rev-vdW-DF2 predicts that Th2PtAs2 (space group P63/mmc) has a crystallographic density D_x of 11.40 g/cm³, an energy above the convex hull of competing phases of 21 meV per atom and a density of states at the Fermi energy of 0.15 per eV per atom. HSE06+D3 predicts that Mg2In2TeS4 (space group P-3m1) has a crystallographic density D_x of 4.24 g/cm³ and an energy above the convex hull of competing phases of 124 meV per atom. DFT-r2SCAN predicts that tetragonal Sc₂Mg₃Ag₃ (space group P4/mmm, #123) has a crystallographic density D_x of 5.08 g/cm³, an energy above the convex hull of competing phases of 30 meV per atom, an E_coh per atom of 2.90 eV per atom and a density of states at the Fermi energy of 0.54 per eV per atom. DFT-r2SCAN predicts that rhombohedral CsMnH₃ (space group R3̄m, #166) has a crystallographic density D_x of 4.04 g/cm³, an energy above the convex hull of competing phases of 27 meV per atom and an E_coh per atom of 2.36 eV per atom. DFT-r2SCAN gives CePt3Si (space group P4mm) a crystallographic density D_x of 13.64 g/cm³, an energy above the convex hull of competing phases of -59 meV per atom, an E_coh per atom of 6.29 eV per atom and a density of states at the Fermi energy of 0.83 per eV per atom. r2SCAN+rVV10 gives Mg3CdTe4 (space group P-43m) a crystallographic density D_x of 4.29 g/cm³, an energy above the convex hull of competing phases of 2 meV per atom and an E_coh per atom of 3.00 eV per atom. r2SCAN+U predicts that monoclinic Ag₂CuFeO₄ (space group P2/m, #10) has a crystallographic density D_x of 6.86 g/cm³ and an energy above the convex hull of competing phases of 8 meV per atom. DFT-r2SCAN predicts that orthorhombic Ta₃Nb₂B₆ (space group Cmmm, #65) has a crystallographic density D_x of 11.19 g/cm³, an energy above the convex hull of competing phases of 11 meV per atom, an E_coh per atom of 7.56 eV per atom and a density of states at the Fermi energy of 0.24 per eV per atom. DFT-r2SCAN gives cubic HgIn₂O₄ (space group Fd3̄m, #227) a crystallographic density D_x of 8.22 g/cm³, an energy above the convex hull of competing phases of 23 meV per atom and an E_coh per atom of 3.79 eV per atom. r2SCAN+U gives monoclinic Ca₃MnO₄ (space group C2/m, #12) a crystallographic density D_x of 3.81 g/cm³ and an energy above the convex hull of competing phases of 20 meV per atom. DFT-r2SCAN predicts that monoclinic Ba₃Ti₃O₈ (space group C2/m, #12) has a crystallographic density D_x of 5.80 g/cm³, an energy above the convex hull of competing phases of 29 meV per atom, an E_coh per atom of 6.29 eV per atom and a density of states at the Fermi energy of 0.19 per eV per atom. r2SCAN+U predicts that monoclinic NbV₃O₈ (space group Cm, #8) has a crystallographic density D_x of 4.25 g/cm³ and an energy above the convex hull of competing phases of 30 meV per atom. DFT-r2SCAN predicts that GdCdSn (space group P-62m) has a crystallographic density D_x of 8.32 g/cm³, an energy above the convex hull of competing phases of 37 meV per atom, an E_coh per atom of 3.32 eV per atom and a density of states at the Fermi energy of 0.32 per eV per atom. DFT-r2SCAN gives tetragonal GaOF (space group P4₁2₁2, #92) a crystallographic density D_x of 5.20 g/cm³, an energy above the convex hull of competing phases of 14 meV per atom and an E_coh per atom of 4.62 eV per atom. DFT-r2SCAN predicts that cubic Zn₃MnSe₄ (space group P4̄3m, #215) has a crystallographic density D_x of 5.03 g/cm³, an energy above the convex hull of competing phases of 13 meV per atom and an E_coh per atom of 3.08 eV per atom. DFT-r2SCAN gives tetragonal MnSn₄ (space group I4/mmm, #139) a crystallographic density D_x of 6.87 g/cm³, an energy above the convex hull of competing phases of 68 meV per atom, an E_coh per atom of 3.17 eV per atom and a density of states at the Fermi energy of 0.41 per eV per atom. DFT-r2SCAN gives MnRhGe (space group Pnma) a crystallographic density D_x of 8.55 g/cm³, an energy above the convex hull of competing phases of 23 meV per atom, an E_coh per atom of 4.69 eV per atom and a density of states at the Fermi energy of 0.26 per eV per atom. DFT-r2SCAN gives rhombohedral Li₇TaO₆ (space group R3, #146) a crystallographic density D_x of 4.21 g/cm³, an energy above the convex hull of competing phases of 36 meV per atom and an E_coh per atom of 4.94 eV per atom. r2SCAN+rVV10 gives orthorhombic Cs₂Cd₃Te₄ (space group Ibam, #72) a crystallographic density D_x of 5.42 g/cm³, an energy above the convex hull of competing phases of -35 meV per atom and an E_coh per atom of 2.60 eV per atom. Measurements on Cs2Cd3Te4 (phase not stated) find a density of 5.54 g/cm³. DFT-r2SCAN gives trigonal Mn₂Fe₇ (space group P3̄m1, #164) a crystallographic density D_x of 7.39 g/cm³, an energy above the convex hull of competing phases of 104 meV per atom, an E_coh per atom of 4.24 eV per atom and a density of states at the Fermi energy of 0.77 per eV per atom. r2SCAN+rVV10 gives tetragonal Zr₃GeO₈ (space group I4̄2m, #121) a crystallographic density D_x of 6.01 g/cm³, an energy above the convex hull of competing phases of 0 meV per atom and an E_coh per atom of 7.07 eV per atom. DFT-r2SCAN gives rhombohedral CoSnF₆ (space group R3̄, #148) a crystallographic density D_x of 4.54 g/cm³, an energy above the convex hull of competing phases of -71 meV per atom and an E_coh per atom of 4.21 eV per atom. DFT-r2SCAN gives Zr5Pb3Te (space group P63/mcm) a crystallographic density D_x of 9.55 g/cm³, an energy above the convex hull of competing phases of 35 meV per atom, an E_coh per atom of 4.85 eV per atom and a density of states at the Fermi energy of 0.29 per eV per atom. DFT-r2SCAN predicts that Ba2Pt (space group R-3m) has a crystallographic density D_x of 5.65 g/cm³, an energy above the convex hull of competing phases of -37 meV per atom, an E_coh per atom of 3.97 eV per atom and a density of states at the Fermi energy of 0.46 per eV per atom.